DFT results

formula & symmetry & method & ΔH_mix relative to MgB2F8 (C2/m) and MgAl2F8 (C2/m) [meV/atom] \\
\hline
MgAlBF8 & Cm & PBEsol+D3(BJ) & 10.56 \\